DFT results

When MnRuP [Pnma] is calculated with r²SCAN, the magnetic moment per atom is 0.00 μB/atom.

We ran r2SCAN+U on CuFe2F8 [C2/m] and found that its calculated Eg is 1.83 eV.